First-principles data

LaCu3Pd4O12 [No. 204] | r2SCAN+U | electron occupation of the 4d subshell per palladium atom 8.0 | EF-referenced center of mass of the occupied Pd 4d partial DOS -4.37 eV | electron occupation of the 2p subshell per oxygen atom 4.9 | EF-referenced center of mass of the occupied O 2p partial DOS -3.98 eV
BiAuO3 [No. 57] | DFT-r2SCAN | modulus of rigidity 35.8 GPa | Young's modulus (Y) 94.7 GPa | transverse contraction ratio 0.32 | volumetric mass density 10.2 g cm⁻³ | bulk modulus −V(∂P/∂V) 78.0 GPa | universal anisotropy index A^U 1.4
Rb4PaNp3O12 [No. 12] | r2SCAN shifted to the HSE06 gap | energy at which direct absorption first reaches 1 per micrometre 3.30 eV | calculated absorption edge offset above Eg 0.25 eV | energy at which direct absorption first reaches 10 per micrometre 3.33 eV | optical absorption coefficient for vertical transitions at a wavelength of 589 nm 0.00 per μm | maximum theoretical PV efficiency for a 0.5-micrometer-thick absorber (direct absorption only) 1.9 %
Fr3Rb(TeO3)2 [No. 164] | DFT-r2SCAN | Eg (r2SCAN, no SOC) 3.76 eV
SrCu(OH)4·H2O [P2/c] | r2SCAN+U | μ_0M_s 0.093 T
Pd3Zn4 [No. 166] | DFT-r2SCAN | worst-axis ρ0λ 10.1 ×10⁻¹⁶ Ω m²
Zr5GeBi2 [No. 55] | DFT-r2SCAN | unscreened Drude ħω_p 1.94 eV | minimum principal-axis bare plasma energy ħω_p,min 1.80 eV | lowest plasmon excitation energy 16.75 eV | solar absorptance at zero transmittance 47 % | visible light transmittance of a 10 nm film 26 % | width of the photon-energy range with hyperbolic dispersion 0.00 eV
CoCuSb [No. 129] | DFT-r2SCAN | electron occupation of the 5p subshell per antimony atom 3.7 | EF-referenced center of mass of the occupied Sb 5p partial DOS -3.93 eV
Y2Pd3Si2 [No. 12] | DFT-r2SCAN | CIELAB lightness L* 75 | CIE 1976 a* coordinate 2 | CIELAB yellow-blue coordinate b* 3 | CIE 1976 a,b chroma 3
La6NiAg2 [P21/c] | DFT-r2SCAN | EFG tensor eigenvalue Vzz for Ni 4.83 ×10²¹ V/m² | EFG asymmetry (Ni) 0.10 | Ni quadrupolar coupling constant CQ (absolute value) 18.9 MHz | highest-frequency Ni NQR line 9.47 MHz | EFG tensor eigenvalue Vzz for Ag 7.63 ×10²¹ V/m² | EFG asymmetry (Ag) 0.57
Ca4AsNTe [No. 63] | r2SCAN+rVV10 | electron effective mass for density of states calculations 0.40 m₀ | conduction band effective density of states Nc at 300 K 6.5e+18 cm⁻³ | energy difference between the first and second conduction bands 0.74 eV | mh* 0.49 m₀ | density-of-states mass md* for holes 0.75 m₀ | hole effective density of states (Nv) at 300 K 1.6e+19 cm⁻³
Tl2CoF4 [No. 12] | r2SCAN+U | average volume per atom 16.8 Å^3/atom